Simulation summary

With HSE06 hybrid DFT, we obtain for Ca(OH)2 (P-3m1) (remark: the highest polar mode's) a TO phonon at Γ of 3875 cm⁻¹.
Calculations on rock-salt EuTe (Fm-3m) with r²SCAN+D4 yield a TO phonon at Γ of 113 cm⁻¹. Measurements on EuTe (Fm-3m) find a zone-centre TO phonon of 111.7 cm⁻¹ (2 K, IR measurements).
With r2SCAN meta-GGA, we obtain for ZnMn2O4 (I41/amd) (remark: the highest polar mode's) a TO phonon at Γ of 613 cm⁻¹.
Calculations on rock-salt AgBr (Fm-3m) with B3LYP yield a TO phonon at Γ of 52.9 cm⁻¹. In the lab, it shows a zone-centre TO phonon of 80 cm⁻¹ (infrared reflectivity oscillator fit).
Calculations on wolframite-type MgWO4 (P2/c) with r2SCAN meta-GGA (remark: the highest polar mode's) yield a TO phonon at Γ of 874 cm⁻¹.
With DFT-LDA, we obtain for cubic BN a TO phonon at Γ of 1068 cm⁻¹. Experimentally, it has a zone-centre TO phonon of 1055 cm⁻¹ (cubic, polycrystal, Raman scattering).
Calculations on ZrS$_{3}$ (P2$_{1}$/m) with r²SCANh (remark: the highest polar mode's) yield a TO phonon at Γ of 551 cm⁻¹.
Calculations on griceite (LiF) with BLYP yield a TO phonon at Γ of 245 cm⁻¹. Experimentally, it has a zone-centre TO phonon of 304 cm⁻¹ (far-infrared spectroscopy).
Calculations on zinc-blende AlAs (F-43m) with HSEsol yield a TO phonon at Γ of 365 cm⁻¹. When it is measured, the zone-centre TO phonon is 362 cm⁻¹ (zincblende, 298 K).
With r²SCAN+D3, we obtain for NdVO4 (I41/amd) (remark: the highest polar mode's) a TO phonon at Γ of 818 cm⁻¹.
With DFT (PBE), we obtain for wurtzite AlN (remark: the highest polar mode's) a TO phonon at Γ of 648 cm⁻¹. As measured, it has a zone-centre TO phonon of 83 meV (E1).
With r²SCANh, we obtain for ZnCo$_{2}$O$_{4}$ (Fd-3m) (remark: the highest polar mode's) a TO phonon at Γ of 688 cm⁻¹.
Calculations on BaMnO$_{3}$ (P6$_{3}$mc) with DFT (PBEsol) (remark: the highest polar mode's) yield a TO phonon at Γ of 605 cm⁻¹.
With r2SCAN meta-GGA, we obtain for rock-salt MnO a TO phonon at Γ of 236 cm⁻¹. In experiments on MnO (Fm-3m), the zone-centre TO phonon is 262 cm⁻¹ (infrared reflectivity oscillator fit).
Calculations on cubic ZrO$_{2}$ with r²SCANh yield a TO phonon at Γ of 252 cm⁻¹. In experiments on it, the zone-centre TO phonon is 354 cm⁻¹ (fluorite).
With HSEsol, we obtain for rhombohedral Sb2Te3 (R-3m) (remark: the highest polar mode's) a TO phonon at Γ of 161 cm⁻¹.